DFT results

| crystal | symmetry | system | functional | result | observed |
|---|---|---|---|---|---|
| Ca3Rh5In | P-3m1 | - | r2SCAN | bulk modulus 120 GPa | - |
| Na2Sn2O3 | I213 | - | TASK | theoretical E_g^dir − E_g (TASK) 0.11 eV | - |
| InGa₁₂AlN₁₄ | Pmc2₁ | - | r2SCAN | average volume per atom 11.6 Å^3/atom | - |
| Mn₃H₂F₈ | C2/m | - | r²SCAN+U | bulk modulus 44 GPa | - |
| AlHf₇N₈ | P3m1 | - | r2SCAN | net magnetization 0.00 μB per atom | - |
| LiHoMgWN₄ | Pc | - | PBEsol | maximum thickness-shear mode (TSM) coupling k² 38.3 %; maximum e31,f 2.06 C/m²; maximum energy harvesting figure of merit e31,f²/ε 31.5 GPa | - |
| VSi2 | Ccce | spin-orbit: if heavy | anisotropic Eliashberg theory in r²SCAN | anisotropic Eliashberg T_c (r2SCAN, with any spin-orbit correction) 0.5 K | - |
| BiCd₂BF₄ | C2 | wavelength: 580, thickness: 600, diameter: 10, bias: 0.5, gap: HSE06, bands: semilocal | HSE06, with r²SCAN's spin-orbit correction | theoretical photodiode band gap 1.28 eV | - |
| CaGaC₃ | P6₃/mmc | - | r2SCAN | minimum over directions of the phonon-limited resistivity ρ at room temperature (r2SCAN, with SOC correction if any) 8.28 μΩ cm | - |
| BeTe | F-43m | - | r2SCAN | calculated density 5.01 g/cm3; energy above the lowest-energy combination of other phases -465 meV atom⁻¹; cohesion energy 3.50 eV per atom | density = 5.09 g/cm³, cohesive energy = 661 kJ/mol (heats of formation) |
| SiNF7 | R3m | - | HSE06+D3 | theoretical E_g 8.42 eV | - |
| cubic strontium manganite | - | - | r²SCAN+U, with HSE06's ε∞ | ω_max(Γ) with LO–TO splitting 795 cm-1; maximum principal refractive index n_max 2.70 | - |
| TiPd₃ | P6₃/mmc | - | PBEsol | G 74 GPa; Young's modulus 198 GPa | - |
| Ca₆La₆ScGa₆Al₆Hf₆SbO₄₈ | P1 | - | r2SCAN | average volume per atom 12.9 Å^3/atom | - |
| CaMgTe₂ | P3̄m1 | (011̄2) slab | r²SCAN+rVV10 | E_surf 0.65 J/m^2 | - |
| Ba3Ir2O9 | R-3c | - | r2SCAN | formation energy per atom -1.91 eV per atom | - |